Computed values

Q: What does r²SCAN give for Cu₄MgTa (F-43m)?
A: The formation energy is 0.10 eV/atom.

Q: What does G0W0+BSE give for AsCl₃ (R-3) (at a pressure of 2 GPa)?
A: The binding energy E_bind of the lowest momentum-direct exciton is 0.962 eV, the first bright exciton energy EX is 4.856 eV and the n_BSE(589 nm) is 1.988.